With HSE, we obtain for Al on the Si site in CuAg$_{2}$SiS$_{4}$ (space group I$\bar{4}$, No. 82) (site fraction 1/4) a substitution energy of 0.2 eV.
With r²SCAN, we obtain for Ag on the Zn site (site 5 of 5) in Zn$_{5}$CdS$_{2}$Se$_{4}$ (space group P1, No. 1) (site fraction 1/10) a substitution energy of 2.2 eV.
Calculations on S on the O site (next to 2 Al) in Al$_{2}$Sr$_{3}$O$_{6}$ (space group I4/mmm, No. 139) (site fraction 1/24) with HSE yield a substitution energy of 4.5 eV.
With GGA-PBEsol, we obtain for B substituting for Ge in alpha-PbO2-type GeO2 (space group Pbcn) (1 in 8) a substitution energy of 2.1 eV.